Calculated properties

crystal	symmetry	case	functional	remark	isotropic hyperfine parameter a for ⁴⁷Ti [MHz]	⁴⁷Ti anisotropic hyperfine coupling b (A∥ = a + 2b) [MHz]
anatase TiO2	I41/amd	Cr_Ti center, charge -1, spin 3/2, about D2d symmetry, nucleus: Ti with 6 O at 1.90 to 2.01 Å, 3.01 Å from the atom with the most spin, mean of 4 alike	r²SCAN on HSE06 geometries	hardly checked against measurements for such a metal; in a test radical the isotropic part was over 25% off the all-electron value	-1.27	-0.17